Computed values

When a neutral vacant Se site (Vac_Se) (site 1 of 3) in HfSn₂Se₆ (P3̄m1) (36-site supercell) is calculated with PBEsol, the total magnetization of the cell is 0.000 μ_B and the largest on-site spin moment is 0.000 μ_B.
We ran r2SCAN on a (001)-oriented Ir₂Rh surface (I4/mmm) (film thickness 11.4 Å) and found that its surface energy per unit area is 3.18 J m⁻².
We ran PBEsol on a Se atom occupying a Te lattice site (Se_Te) in MnTe (I4̄m2) (substitution level 1/16) and found that its cell length a is 4.368 Å, its length of lattice vector c is 5.966 Å, its average nearest-neighbor distance at the 4-coordinate dopant site is 2.471 Å and its ΔV_atom/V_atom is -1.535 %.
We ran PBEsol on a neutral vacant Hg site (Vac_Hg) in Rb₂PdHg₂Cl₈ (C2/m) (26-atom simulation cell, with respect to the elemental phases) and found that its E_f is 1.31 eV.
We ran LDA on the (101) surface of RbMnP (P4/nmm) (14.5 Å film) and found that its electron work function is 2.64 eV.
When Mn substituting for Cu in Zr2CuP (Amm2) (1 in 7) is calculated with r2SCAN, the cell length a is 3.689 Å, the b-axis length is 3.708 Å, the length of lattice vector c is 9.987 Å, the average nearest-neighbor distance at the 2-coordinate dopant site is 2.395 Å and the ΔV_atom/V_atom is -0.084 %.
We ran PBEsol on Mg₂AuSn (P4/mmm) and found that its density of states within about 0.4 eV of the Fermi energy is 0.333 states/eV per atom.
We ran r2SCAN on CaMgScIn (F4̄3m) and found that its density of states within about 0.4 eV of the Fermi energy is 0.612 states/eV per atom.
We ran SCAN+rVV10 on a neutral vacant B site (Vac_B) in BaGa₂B₂O₇ (Cmcm) (24-site supercell) and found that its total magnetization of the cell is 3 μ_B.
We ran r2SCAN on a Pb atom occupying a Bi lattice site (Pb_Bi) in Mg₂InBi (P4/mmm) (substitution level 1/8) and found that its cell length a is 4.849 Å, its length of lattice vector c is 4.232 Å, its average nearest-neighbor distance at the 12-coordinate dopant site is 3.263 Å and its ΔV_atom/V_atom is -0.144 %.
We ran r2SCAN on a (001) film of Ba3Ag2Sn2 (about 8 Å thick (on the ordered crystal's own axes), with Si for the outermost Sn) and found that its electron work function is 2.20 eV.
When Mg₃Au₂Zn (P4/mmm) is calculated with AM05, the density of states within about 0.4 eV of the Fermi energy is 0.288 states/eV per atom.